DFT results

Crystal  Space group  System  Theory  Remark  low-frequency dielectric constant  experiment
monoclinic YCuSe2  P2/m  -  DFT (PBEsol)  doubtful  17.6  -
KYIn2I6  R3  -  DFT (PBEsol)  -  10.5  -
orthorhombic BeCdSe2  Pmc21  -  DFT (PBEsol)  -  9.8  -
MgO  P42/mnm  -  DFT-LDA  -  5.5  MgO (periclase, Fm-3m): static permittivity = 9.65 (at 1 MHz)
Ga2Al2PAs3  Fmm2  -1.5% biaxial strain in the (001) plane  r2SCAN meta-GGA  -  11.2  -
monoclinic Sr2ZnCdO2S2  Cm  -  r2SCAN meta-GGA  -  10.0  -
orthorhombic Hf2PbGeO8  Cmm2  -  DFT (PBEsol)  doubtful  26.4  -
rhombohedral CaHOF  R3m  ε_biax = -0.8% in the (0001) plane  r2SCAN meta-GGA  -  5.1  -
cubic Mg6GeO8  Fm-3m  -  r2SCAN meta-GGA  -  8.7  -
CsRbSiH6  F-43m  -  DFT (PBEsol)  -  6.4  -
LiO4Cl  I-42m  -  DFT-LDA  -  5.5  -
tetragonal BaSrCu2S2F2  P4mm  under +1.2% shear between [110] and [001]  r²SCAN+D4  -  12.5  -